When an Al substitutional on Ga (Al_Ga) (5-fold site) in SrPtCuGa2 [Cmme] (1 out of 12) is calculated with PBEsol, the substitution energy is 0.15 eV.
We ran HSE06 on Ga substituting for Si (site 3 of 5) in Si5C [P2/m] (1 in 20) (remark: doubtful: the cell isn't fully relaxed) and found that its substitution energy is 0.71 eV.
We ran r²SCAN on a Ti substitutional on Ca (Ti_Ca) in CaZnPtGe2 [I-4m2] (1 out of 5) and found that its substitution energy is 2.17 eV.
When a Cd substitutional on In (Cd_In) in Mg2NbIn [P4/mmm] (1 out of 8) is calculated with LDA (remark: doubtful: it includes the strain energy of another functional's geometry), the substitution energy is 0.32 eV.
We ran PBEsol on a F substitutional on N (F_N) in V3Ga2N [P4132] (1 out of 4) and found that its substitution energy is 1.46 eV.
When a Pb substitutional on Sn (Pb_Sn) (site 2 of 6) in Sn3GeSi2 [Cm] (1 out of 18) is calculated with r²SCAN+rVV10+SOC (remark: doubtful: it includes the strain energy of another functional's geometry), the substitution energy is 0.57 eV.
We ran PBEsol on Lu substituting for Y in YCu3Al2 [Cmcm] (1 in 4) and found that its substitution energy is 0.20 eV.
We ran HSE06 on a Ta substitutional on In (Ta_In) in phi-AgIn2 [I4/mcm] (1 out of 16) and found that its substitution energy is 2.41 eV.
When a Hf substitutional on Nb (Hf_Nb) in NbCrN [P4/nmm] (1 out of 8) is calculated with SOGGA (remark: doubtful: it includes the strain energy of another functional's geometry), the substitution energy is -1.08 eV.
When P substituting for N in Ca4Pd2N [I4/mmm] (1 in 5) is calculated with r²SCAN, the substitution energy is 1.14 eV.
When an Ir substitutional on Cd (Ir_Cd) in stannite Cu2CdSiTe4 [I-42m] (1 out of 4) is calculated with PBEsol, the substitution energy is 2.00 eV.
When a S substitutional on Cl (S_Cl) in LuH2O2Cl [Pnma] (1 out of 8) is calculated with r²SCAN, the substitution energy is 2.94 eV.
When a Se substitutional on P (Se_P) in palladium triphosphide [Im-3] (1 out of 24) is calculated with TM (remark: doubtful: it includes the strain energy of another functional's geometry), the substitution energy is 0.77 eV.
When a Bi substitutional on Sb (Bi_Sb) in uranium antimonide [Pm-3m] (1 out of 16) is calculated with r²SCAN, the substitution energy is 0.61 eV.
When a Bi substitutional on S (Bi_S) in stannite CZTS (1 out of 16) is calculated with r²SCAN, the substitution energy is 2.42 eV.
When a Sb substitutional on Si (Sb_Si) in Ag2In2SiS6 [Cc] (1 out of 4) is calculated with HSE06 (remark: doubtful: it includes the strain energy of another functional's geometry), the substitution energy is 3.45 eV.